DFT results

Task: estimate the r2SCAN meta-GGA result for Rh3PtGa2 [Pmc2_1].
Answer: imaginary part of the interband dielectric function at 3 eV 13 and imaginary part of the interband dielectric function at 5 eV 6.8